TiTaN2 (I41/amd), interstitial F, under 1 bar of F2, if no compound forms | RPBE on rescaled r2SCAN geometries (remark: not checked against measurements; the real crystal is probably full of vacancies, unlike this ideal one) | log10 of the fluorine solubility (atoms per host atom) at 100 °C -29.6 | log10 of the fluorine solubility (atoms per host atom) at 400 °C -18.2 | log10 of the fluorine solubility (atoms per host atom) at 800 °C -12.8